Calculated properties

Task: estimate the LDA result for Ga₃P₃Te₄Se₂ (space group P1̄).
Answer: DOS within ~0.4 eV of E_F 0.351 states/eV per atom

Task: estimate the MS1 result for 1T-CrS₂.
Answer: DOS within ~0.4 eV of E_F 0.523 states/eV per atom, spin polarisation near the Fermi level 65.37 % and maximum local spin moment 2.616 μB

Q: What does BEEF-vdW give for Ba₃SrNi₄Si₄ (space group I4mm)?
A: The DOS within ~0.4 eV of E_F is 0.746 states/eV per atom and the ΔH_mix relative to BaNiSi (P4/nmm) and SrNiSi (P4/nmm) is 0.357 meV/atom.

Task: estimate the HSE06 result for NbCo₂ (space group Fd3̄m).
Answer: DOS within ~0.4 eV of E_F 0.875 states/eV per atom

Task: estimate the rev-vdW-DF2 result for YRhC₂ (space group C2).
Answer: DOS within ~0.4 eV of E_F 0.224 states/eV per atom

Task: estimate the WC result for TaNbPt₁₀ (space group C2/m).
Answer: DOS within ~0.4 eV of E_F 0.757 states/eV per atom

Task: estimate the r²SCAN result for Pt4ZnGa3Ge4 (space group P-43m).
Answer: DOS within ~0.4 eV of E_F 0.314 states/eV per atom

Q: What does HSE06 give for SrYAl₂Ga₂ (space group Imm2)?
A: The DOS within ~0.4 eV of E_F is 0.415 states/eV per atom, the ω_max(Γ) of the simulation cell is 318.7 cm^-1 and the ΔH_mix relative to SrYAl₄ (F4̄3m) and SrYGa₄ (F4̄3m) is -9.932 meV/atom.

Q: What does vdW-DF3-opt2 give for Ca2Ag3Au3Ga4 (space group Imm2)?
A: The DOS within ~0.4 eV of E_F is 0.352 states/eV per atom and the ΔH_mix relative to CaAg₃Ga₂ (Cmmm) and CaAu₃Ga₂ (Cmmm) is -20.25 meV/atom.

Task: estimate the PBEsol result for ZrNb2N3 (space group P4/nmm).
Answer: DOS within ~0.4 eV of E_F 0.414 states/eV per atom

Task: estimate the HSEsol result for HfZr₅In₃N₃ (space group Cm).
Answer: DOS within ~0.4 eV of E_F 0.329 states/eV per atom

Task: estimate the HSE06 result for YHfP₂ (space group C2/m).
Answer: DOS within ~0.4 eV of E_F 0.296 states/eV per atom

Q: What does r²SCAN give for Rh₆ZnGaSn₄ (space group P6/mmm) (at the lattice parameters of Co₆ZnGaSn₄)?
A: The DOS within ~0.4 eV of E_F is 0.600 states/eV per atom.

Task: estimate the PBEsol result for AlCoRhNi (space group Pmmm).
Answer: DOS within ~0.4 eV of E_F 1.289 states/eV per atom, spin polarisation near the Fermi level -40.01 %, ω_max(Γ) of the simulation cell 359.9 cm^-1 and maximum local spin moment 1.423 μB

Q: What does WC give for TaAu (space group Cmmm)?
A: The DOS within ~0.4 eV of E_F is 0.757 states/eV per atom.

Task: estimate the optB88-vdW result for AlGaNAs (space group Pmc2₁).
Answer: DOS within ~0.4 eV of E_F 0.033 states/eV per atom

Task: estimate the r2SCAN+D3(BJ) result for Sc₂InN (space group C2/m).
Answer: DOS within ~0.4 eV of E_F 0.468 states/eV per atom

Q: What does PBEsol give for Ti₃Ta₂NbMn₃Ru₃ (space group Cmm2)?
A: The DOS within ~0.4 eV of E_F is 0.349 states/eV per atom.

Q: What does vdW-DF3-opt1 give for InBi (space group F-43m)?
A: The DOS within ~0.4 eV of E_F is 0.149 states/eV per atom.

Q: What does HSEsol give for Pd5Cd (space group P2/m)?
A: The DOS within ~0.4 eV of E_F is 0.633 states/eV per atom.

Task: estimate the LDA result for HfGe₃S₂Se₆ (space group Pm).
Answer: DOS within ~0.4 eV of E_F 0.311 states/eV per atom

Task: estimate the HSEsol result for K₂AuBr₄ (space group P4/mmm) (remark: doubtful: a missing or small moment may come from starting with too little spin, or none).
Answer: DOS within ~0.4 eV of E_F 0.271 states/eV per atom

Task: estimate the rVV10 result for Hf₂ZrTaSe₂Te₆ (space group P1).
Answer: DOS within ~0.4 eV of E_F 0.430 states/eV per atom, arithmetic mean of the Voigt and Reuss shear moduli 20.07 GPa, modulus of elasticity (Hill average) 49.42 GPa, ω_max(Γ) of the simulation cell 205.3 cm^-1, ΔH_mix relative to HfZrSeTe₃ (Cm) and HfTaSeTe₃ (Cm) 1.208 meV/atom and Voigt-Reuss-Hill Poisson ratio ν_VRH 0.231

Task: estimate the LDA (VWN) result for TaCu₃ (space group P4/mmm).
Answer: DOS within ~0.4 eV of E_F 1.358 states/eV per atom